Simulation summary

Q: What does DFT (PBEsol) give for SnSi4C in P3m1, no. 156 ((0001) biaxial strain, ε∥ = +1.6%, ε⊥ = 0)?
A: The DOS within ~0.2 eV of EF is 0.237 states/eV per atom, the energy relative to the unstrained structure is 3.983 meV per atom and the average of the two in-plane principal stresses (tension taken as positive) is 2.280 GPa.

Q: What does vdW-DF-cx give for A15 V3Au in Pm-3n?
A: The DOS within ~0.2 eV of EF is 1.764 states/eV per atom.

Task: estimate the DFT (PBE) result for NbCrB7C in Pm, no. 6 (with the lattice vectors of VCrB7C).
Answer: DOS within ~0.2 eV of EF 0.107 states/eV per atom

Task: estimate the DFT (PBEsol) result for TaSiC2 in P63mc.
Answer: DOS within ~0.2 eV of EF 0.341 states/eV per atom

Q: What does WC give for TaO2 in I41/amd, no. 141?
A: The DOS within ~0.2 eV of EF is 0.216 states/eV per atom.

Task: estimate the r2SCAN meta-GGA result for rock salt LaAs (-3.6% (001) biaxial strain) (remark: doubtful).
Answer: DOS within ~0.2 eV of EF 0.061 states/eV per atom

Task: estimate the PW91 result for Ru2Co3Ni3 in P-4m2, no. 115.
Answer: DOS within ~0.2 eV of EF 1.538 states/eV per atom, spin polarization near EF -6.81 % and largest local magnetic moment (spin contribution) 1.252 μB

Task: estimate the rev-vdW-DF2 result for FeVN2Cl2 in P-6m2, no. 187 (uniaxial strain ε = -2% along [1-100]).
Answer: DOS within ~0.2 eV of EF 0.429 states/eV per atom, spin polarization near EF 17.35 %, largest local magnetic moment (spin contribution) 3.394 μB, energy relative to the unstrained structure 3.065 meV per atom and uniaxial stress σ (positive in tension) -3.179 GPa